Calculated properties

- ZrNbN (P4/mmm, no. 123), spin-orbit: if heavy: r2SCAN meta-GGA logarithmic moment ω$_{log}$ of the Eliashberg spectral function at the r2SCAN level, after any spin-orbit correction 20.5 meV, clean-limit λ$_L$ (r2SCAN, SOC-corrected where applicable) 56 nm, clean-limit coherence length (r2SCAN, with any SOC correction) 48 nm, relative spread of the superconducting gap over the Fermi surface (r2SCAN, with any SOC correction) 40 %, λ$_{ep}$⟨(ħω)²⟩ in r²SCAN, including any correction for spin–orbit coupling 600 meV²